Calculated properties

Calculations on the gas-phase reaction Al(NHMe)3 → AlH(NHMe)2 + HN=CH2 with transition-state theory on r2SCAN-D4//PBE0-D3(BJ) (remark: not checked against measurements; the saddle lies below the separated products) yield a log10[k∞(200 °C)/s⁻¹] of -6.6, a log10[k∞(300 °C)/s⁻¹] of -3.2 and a log10[k∞(400 °C)/s⁻¹] of -0.7.
Calculations on Ni at the Ru(0001)/TiN(111) coincidence interface with Ti-terminated TiN (one solute atom per 1.01 nm², matched at 16:13 surface cells, rotated by 13.9°, TiN strained by 0.3% and 0.3%) with PBEsol (remark: the same calculation in r2SCAN missed its lab check; an idealized interface, with no sites tried inside the TiN; the conductor would break within itself first) yield a Rice-Wang change in work of separation per solute atom, solute on the TiN fracture surface (negative if embrittling) of 0.47 eV.
With r2SCAN+rVV10, we obtain for a Sn atom (in C9H27N3Sn; bonded to 3 N and C, and to O of the surface) of reacted Sn(iPr)(NMe2)3 (turned into C9H27N3Sn (with H2 from the slab, on O)) on (101) surface of α-cristobalite SiO₂ with a single-silanol density of 4.9 nm⁻² (coverage 0.61 per nm²) (remark: other products may be lower) a shortest Sn–N bond length of 2.08 angstrom, a largest bond length d(Sn–N) of 2.30 angstrom, a length of the Sn–C bond of 2.18 angstrom, a bond length between adsorbate Sn and surface O of 2.05 angstrom and a vertical position with respect to the top non-H surface atom prior to adsorption of 2.0 angstrom.
Calculations on Re6 cluster on W(110) (lowest form found, unreacted with the surface) with PBEsol (remark: the same calculation in r2SCAN+rVV10 missed its lab check) yield an energy gain per atom on clustering of isolated adatoms (positive if clustering is favorable) of 0.34 eV, a dissociation energy for loss of one atom as an isolated adatom of 0.68 eV, a formation energy per atom relative to the bulk metal of 0.82 eV, a mean adsorption energy per atom relative to free atoms (positive = exothermic) of 7.96 eV, a reaction energy for dissociation into adsorbed fragments of 4 and 2 atoms of 1.09 eV and a reaction energy for dissociation into adsorbed fragments of 3 and 3 atoms of 1.31 eV.